First-principles data

BN(a) → B(a) + N(a) dissociation step on the Rh(111) facet | harmonic transition-state theory on r²SCAN+rVV10//rev-vdW-DF2 (remark: the same calculation in rev-vdW-DF2 missed its lab check on barriers; the slab's lower magnetic state isn't used) | log10 of the forward rate constant in s⁻¹ at 200 °C: 0.6 | log10 of the forward rate constant in s⁻¹ at 300 °C: 2.7 | log10 of the forward rate constant in s⁻¹ at 400 °C: 4.2 | log10 kb (s⁻¹ per site, unit coverages) at 300 °C: -0.1
reaction Mo(CH2CHCH2)Cp(CO)2* → Mo(CH2CHCH)Cp(CO)2* + H* on Mo(110) precovered with 2.9 CH2CHCH2 per nm², supercell area of 1.75 nm² | harmonic transition-state theory on optB88-vdW//rev-vdW-DF2 (remark: the same calculation in rev-vdW-DF2 missed its lab check on clean surfaces' barriers; the layer rearranges into a higher form than its reference, and a lower one may exist; an adsorbed state may be short-lived; the search may have missed a lower arrangement of the layer; only an estimate, as no saddle converged; may be too fast, as any rise to the separated fragments isn't counted) | log10 of the forward rate constant in s⁻¹ at 200 °C: 10.3 | log10 of the forward rate constant in s⁻¹ at 300 °C: 10.8 | log10 of the forward rate constant in s⁻¹ at 400 °C: 11.1
surface dissociation step NH2NH* + * → NH2N* + H* on N/Ti-terminated TiN(100) | harmonic transition-state theory on r²SCAN+rVV10//rev-vdW-DF2 (remark: the same calculation in rev-vdW-DF2 missed its lab check on barriers) | log10 of the forward rate constant in s⁻¹ at 200 °C: -2.8 | log10 of the forward rate constant in s⁻¹ at 300 °C: -0.2 | log10 of the forward rate constant in s⁻¹ at 400 °C: 1.7 | log10 kb (s⁻¹ per site, unit coverages) at 300 °C: 7.9
the reaction CH3C(C)CH* → CH2C(C)CH* + H* on Ru(10-15) | harmonic transition-state theory on r²SCAN+rVV10//rev-vdW-DF2 (remark: the same calculation in rev-vdW-DF2 missed its lab check on barriers) | log10 of the forward rate constant in s⁻¹ at 200 °C: 5.5 | log10 of the forward rate constant in s⁻¹ at 300 °C: 6.7 | log10 of the forward rate constant in s⁻¹ at 400 °C: 7.6 | log10 kb (s⁻¹ per site, unit coverages) at 300 °C: 7.8